{"formula": "ordered Mg0.75Cd0.25Te", "sg": "No. 215", "case": "point defect I_Te, alloy with an ordered atomic arrangement", "xc": "r2SCAN+rVV10", "Q_Bader(I), q = +1 [e]": -0.84, "Q_Bader(I), q = -1 [e]": -0.88}